First-principles data

- AsAu14Sn [Amm2]: DFT-r2SCAN N(EF) with SOC 0.29 per eV per atom
- CuPdPtTa [I-4m2]: DFT-r2SCAN N(EF) with SOC 0.37 per eV per atom
- FeIr2Mo [I4/mmm]: DFT-r2SCAN N(EF) with SOC 0.61 per eV per atom
- AuSi3Th2 [P-6m2]: DFT-r2SCAN N(EF) with SOC 0.36 per eV per atom